Calculated properties

Task: estimate the PBEsol (partly with r²SCAN force constants) + T-matrix and Boltzmann transport result for S on O's site in wurtzite ZnO (space group P63mc) (neutral, 1e20 defects/cm³) (remark: the same calculation in r2SCAN missed its lab check; the longest shear waves are probably too slow).
Answer: average phonon-defect relaxation rate 1/τ at 0.5 THz, force-constant change only 0.0071 ns⁻¹ and average phonon-defect relaxation rate 1/τ at 1 THz, force-constant change only 0.13 ns⁻¹

Q: What does RPBE give for a 5-atom W cluster on TiN(111) terminated by a complete O layer at the positions of the next N layer (unreacted with the surface) (remark: the same calculation in r2SCAN+rVV10 missed its lab check; an idealized termination)?
A: The energy of the heaped or upright form less the flat-lying form is -1.69 eV.

Q: What does r²SCAN+rVV10 give for a surface Ir atom (bonded to 9 Ir, and to Ru of the adsorbate; level with the adsorbate-free surface's top heavy atom; one of 2 alike) beside reacted RuCp2 (split into C10H8Ru (on Ir) and 2 × H (on Ir)) on bare Ir(111) slab (coverage 0.98 per nm²) (remark: other products may be lower)?
A: The Ir-Ir bond length (min) is 2.68 angstrom, the d_max(Ir–Ir) is 2.73 angstrom and the bond length between surface Ir and adsorbate Ru is 3.14 angstrom.

Q: What does DFT-PBEsol give for diffusion of the pair of substitutional S and a vacancy on Rh sites along the Σ3 (111)[1-10] symmetric tilt grain boundary in CsCl-type RhAl (remark: not checked against measurements; a path might leave an antisite behind)?
A: The Em along [1-10] is 1.80 eV, the Em along [11-2] is 1.80 eV, the minimum migration barrier over directions, relative to the bulk value is -1.62 eV and the migration barrier in the easiest direction minus the bulk's, plus the segregation energy is -3.69 eV.

Q: What does r²SCAN+rVV10 give for (Sc, Nb)-codoped t-ZrO2 (P42/nmc) with dopants on 6.25% and 6.25% of cation sites, respectively (stress-free, one quasi-random Zr28Sc2Nb2O64 cell)?
A: The effective coordination number of scandium is 6.5, the average bond length of Sc is 2.171 angstrom, the effective coordination number of zirconium is 6.6, the average bond length of Zr is 2.150 angstrom, the effective coordination number of niobium is 4.5 and the average bond length of Nb is 1.942 angstrom.

Q: What does LAK on r²SCAN geometries give for a Ga atom (bonded to 4 O; 2.81 Å from the defect) at interstitial H (charge -1; as a hydroxyl; nearest metals In at 2.6 Å, In at 2.7 Å, Ga at 2.8 Å, In at 2.8 Å and In at 3.0 Å) in a-InGaZnO4 (cooling rate 270 K/ps) (remark: such values missed their lab check; a learned potential made the glass; metals trap two of the electrons, and in HSE06 such forms are almost never as stable as charge +1; includes a lasting rearrangement of the glass)?
A: The C_Q(⁷¹Ga) is 17.6 MHz.

Task: estimate the rev-vdW-DF2 result for the surface reaction CH2NH2_ads → CH2_ads + NH2_ads over Mo(321) (remark: not checked against measurements).
Answer: reaction energy for separately adsorbed reactants and products -1.13 eV

Q: What does HSE06 on r²SCAN+rVV10 geometries give for tetragonal BaTiO3 with a 180° domain wall parallel to (110) (at -1% biaxial strain across the polar axis) (remark: not checked against measurements)?
A: The domain wall energy is 19.1 mJ/m².

Task: estimate the HSE06 (relaxed in HSE06) + transition-state theory with r²SCAN prefactors result for vacant O site in amorphous Ga–Zn oxide (Ga:Zn = 1:5) (150-atom sample no. 5) (remark: a learned potential made the glass; not checked against measurements).
Answer: log D (base 10, D in cm²/s) for the +2 charge state at 100 °C -21.4, log D (base 10, D in cm²/s) for the +2 charge state at 200 °C -17.2, log D (base 10, D in cm²/s) for the +2 charge state at 300 °C -14.4 and log D (base 10, D in cm²/s) for the +2 charge state at 400 °C -12.5

Task: estimate the r²SCAN + T-matrix and Boltzmann transport result for carbon in an interstitial position (C_i) in zinc-blende BP (charge +1, 1 unpaired electron, no free-carrier scattering, 1e20 defects/cm³) (remark: this method missed its lab check on dopants that give free carriers; leaves out scattering by the defect's spin or reorientation).
Answer: lattice thermal conductivity at 300 K with defect scattering from force-constant changes only (defect mass neglected) 209 W/(m K)

Task: estimate the r²SCAN+rVV10 result for CoCp2 adsorbed on Si0.5Ge0.5(100)-(2×1), with one Cl on each dimer atom (coverage 0.82 per nm², intact) (remark: the gap nearly closes, so it's sensitive to the cell and method; one random arrangement of the alloy).
Answer: total Bader charge summed over the adsorbate atoms, net of nuclear charge 0.48 e, adsorbate-induced shift of the vacuum level -1.90 eV and adsorbate magnetic moment, Hirshfeld spin analysis, magnitude 0.46 Bohr magnetons

Q: What does r²SCAN+rVV10 give for the etch step CH3Cl(g) → CH3 (on 2 Cu) + Cl (on 4 Cu) (CH3Cl breaking its C-Cl bond) on clean Cu(100) slab (1.01 nm² cell)?
A: The r(Cl-C) at the TS, bond broken is 2.29 angstrom and the minimum possible magnitude of the TS imaginary frequency is 396 cm^-1.

Task: estimate the ωB97M-V/C-PCM//B3LYP-D4 result for the Ge(SiH3)2(OH)-GeH3 + H2O2 reaction in water (Ge-Ge bond oxidation, SiGe cluster model) (3 further explicit waters, etchant at 1 mol/L, one-step oxidation) (remark: this method missed its lab check; B3LYP-D4 and ωB97M-V disagree, so the saddle may be misplaced; probably too high, as this functional overestimates saddles with a long O-O bond; ωB97M-V's barriers for Ge and SiGe are far above those from measured etch rates).
Answer: Gibbs free energy barrier at 25 °C (largest rise from the reactants or any preceding minimum) 160.5 kJ mol⁻¹ and log10 of the Eyring rate constant per bond (s⁻¹) at 25 °C and 1 M etchant -15.3

Task: estimate the dielectric-dependent range-separated hybrid r²SCAN result for Ta on Mo's site beside O on S's site in free-standing monolayer 2H-MoS2.
Answer: stable defect charge q (EF = midgap) -1 e, maximum stable charge state 1 e and minimum stable defect charge q_min -1 e

Task: estimate the RPBE//rev-vdW-DF2 result for SiH4(ads) → SiH3(ads) + H(ads) on acetylacetonate-covered Rh(111) (1.3 ligands/nm²) (1.57 nm² cell, acac: acetylacetonate) (remark: not checked against measurements; it may split as it lands; a bond is so stretched that an adsorbate may be little more than its pieces; an adsorbed state may be short-lived).
Answer: reaction energy for separately adsorbed reactants and products -2.00 eV

Task: estimate the ωB97M-V without VV10//ωB97X-D3(BJ) result for gaseous CrO2Cl(NH2) (name: amidochlorodioxochromium) (remark: not checked against measurements).
Answer: mean static electronic polarizability ⟨α⟩ 9.63 Å³

Q: What does HSE06 ΔSCF on r²SCAN geometries give for the silicon-carbon pair (Si_Al–C_N) in AlN (charge 0, atom: Al with 3 N at 1.90 to 1.91 Å and 1 C at 1.93 Å, 1.9 Å from the defect) (remark: such values missed their lab check, which had only other elements)?
A: The change in aluminum 2p binding energy from its perfect-crystal value is -0.60 eV.

Q: What does DFT-r2SCAN give for an O atom (bonded to 1 In, 1 Ga and 2 Zn at 1.98 to 2.07 Å) in amorphous In-Ga-Zn-O (In:Ga:Zn = 1:3:2) (defect-free, quenched sample 7) (remark: such values missed their lab check; a learned potential made the glass; the sign means little, as η is near 1)?
A: The ¹⁷O C_Q is -1.83 MHz and the asymmetry parameter η of the electric field gradient tensor is 1.

Q: What does PBE0-D3(BJ)//ωB97X-D3(BJ) give for the gas-phase ion-pair formation e⁻ + RuF2(CO)2 → RuF(CO)2⁺ + F⁻ + e⁻ (remark: not checked against measurements; a ground state's spin is unsure)?
A: The thermochemical onset at 0 K is 9.19 eV.

Task: estimate the DFT-HSE06 result for carbon in an interstitial position (C_i) in O2Zr (space group No. 137) (remark: a lower state may be missing; the host's gap may be too narrow; this method missed its lab check).
Answer: ε(2+/4+) − Ev 3.75 eV, Ec − ε(2+/4+) 1.99 eV, ε(0/2+) − Ev 4.04 eV and Ec − ε(0/2+) 1.70 eV

Task: estimate the harmonic transition-state theory on rev-vdW-DF2 result for the reaction SiI2CH3* → CH3* + SiI2* on Si-terminated TiSi(210) (axes b < c < a) (remark: this method missed its lab check on barriers; further bonds break past the saddle).
Answer: log10 of the forward rate constant in s⁻¹ at 200 °C -5.5, log10 of the forward rate constant in s⁻¹ at 300 °C -2.3 and log10 of the forward rate constant in s⁻¹ at 400 °C 0.0

Task: estimate the ωB97X-D3(BJ) result for gaseous Co(CO)2 (name: dicarbonylcobalt).
Answer: distance from central Co to ligand C 1.803 angstrom and C–Co–C angle 180 degrees

Task: estimate the r²SCAN+rVV10 result for the reaction O-H* + MoO2Br2 → O-MoO2Br* + HBr at a full inhibitor layer of bis(dimethylamino)dimethylsilane (bound by SiMe2(NMe2)2 + H* → SiC4H12N* + C2H7N; 2.1 per nm²) on amorphous SiO2 with 4.1×10¹⁴ OH/cm² (1.45 nm² cell) (remark: not checked against measurements; an unconfirmed saddle; one patch of a glass that a learned potential made; the slab has a lower form).
Answer: TS energy relative to separated reactants -0.06 eV, barrier height measured from the adsorbed state 0.79 eV and change in transition-state energy due to the inhibitor (inhibited − uninhibited, most favorable site on each) -0.02 eV

Q: What does r²SCAN + T-matrix and Boltzmann transport give for carbon in an interstitial position (C_i) in MgO (neutral, 2 unpaired electrons, 1e20 defects/cm³) (remark: this method missed its lab check; leaves out scattering by the defect's spin or reorientation)?
A: The kL (T = 200 K) is 55.8 W/(m K), the kL (T = 400 K) is 30.3 W/(m K) and the kL (T = 600 K) is 20.4 W/(m K).